First-principles data

r²SCAN+rVV10 gives the reaction Mo(C6H6)2 → Mo(C6H6)* + C6H6 on wz-CoO(0001) with 5.7 bridging OH nm⁻², as a model of the native oxide on cobalt (supercell area of 1.40 nm²) (remark: not checked against measurements) an energy of desorption of the volatile product of 0.02 eV.